First-principles data

Q: What does GGA-PBEsol give for tin in copper at 345°C?
A: The solute-vacancy binding energy is 0.367 eV and the exchange barrier is 0.414 eV.

Task: estimate the GGA-PBEsol result for Si in Al at 190 °C and +0.7 GPa (remark: positive pressure is hydrostatic tension).
Answer: solute-vacancy binding energy 0.0610 eV, solute's relaxation volume -2.75 Å³ and attempt frequency 2.34 THz

Task: estimate the VASP (PBE) result for a dilute solid solution of thallium in copper held at 100 °C and −0.8 GPa (remark: positive pressure is hydrostatic tension).
Answer: solute-vacancy binding energy 0.399 eV, exchange barrier 0.160 eV, solute's relaxation volume 13.7 Å³ and log10 of the solute's D in cm²/s -22.28

Q: What does our DFT code (LDA) give for a dilute solid solution of gold in aluminum held at 230 °C and +0.4 GPa (remark: positive pressure is hydrostatic tension)?
A: The solute-vacancy binding energy is 0.150 eV, the exchange barrier is 0.533 eV, the attempt frequency is 0.752 THz and the log10 of the solute's D in cm²/s is -13.75.

Task: estimate the DFT code (LDA) result for Sb in Cu at 400 °C and −0.5 GPa (remark: positive pressure is hydrostatic tension).
Answer: solute-vacancy binding energy 0.600 eV, solute's relaxation volume 11.0 Å³, attempt frequency 3.57 THz and log10 of the solute's D in cm²/s -14.65